DFT results

LAK on r2SCAN geometries run on non-crystalline In–Ga–Zn oxide with [In]:[Ga]:[Zn] = 4:2:3, In atom (bonded to 6 O; 3.04 Å from the defect) at interstitial H (charge +1; as a hydroxyl; nearest metals Zn at 2.3 Å, In at 2.4 Å, Ga at 2.5 Å, Zn at 2.7 Å and In at 3.0 Å) (remark: such values missed their lab check, which had only other elements; a learned potential made the glass; includes a lasting rearrangement of the glass) finished: quadrupole coupling constant C_Q of ¹¹⁵In = -210 MHz
r2SCAN with semicore states run on amorphous InGaZnO4 of low density (4.75 g/cm³), In atom (bonded to 5 O at 2.11 to 2.20 Å), defect-free, quenched sample 3 (remark: such values missed their lab check, which had only other elements; a learned potential made the glass) finished: quadrupole coupling constant C_Q of ¹¹⁵In = 325 MHz